First-principles data

HSE06 gives Ga3RhSr (I4mm) a heat of formation of -0.61 eV/atom. SevenNet-l3i5 (machine-learned potential) predicts that Al2PTaO8 (Cmmm) has a polycrystalline shear modulus in the Voigt-Reuss-Hill approximation of 132.1 GPa, a Young's modulus (Voigt–Reuss–Hill average) of 326.9 GPa, a Poisson's ratio (Hill) of 0.237, a speed of sound (longitudinal, polycrystalline) of 8.123 km/s, a speed of sound (shear waves, polycrystal) of 4.768 km/s and a ΘD (elastic) of 746.2 K. LDA gives Sc4Se3STe2 (C2) a heat of formation of -1.60 eV/atom. rVV10 gives AgCN (P6mm) (remark: doubtful: it relaxed to a cell whose proportions differ from the given one's by over 8%) an average volume per atom of 17.5 Å^3/atom.